[DFT-HSE06] missing indium atom near the interface of In0.5Ga0.5As coherently grown on InP(001), 3.7 Å into the InP from interface 1, at a site bonded to 4 P (remark: one site in one model; one charge is only metastable; the defect moves or rebonds away from this site; this method missed its lab check): E(+1/-3) − EV, with EV of InP = 1.06 eV, trap level (+1/-3) below EC of InP = 0.26 eV
[DFT-r2SCAN] O vacancy near the Al2O3/In-terminated InP(001) interface, 5.8 Å into the amorphous Al2O3 from interface 2, the lower cation-terminated (001) face of InP against Al2O3, at a site bonded to 3 Al (remark: one site in one model; the same calculation in HSE06 missed its lab check): E(+1/0) − EV, with EV of InP = 0.94 eV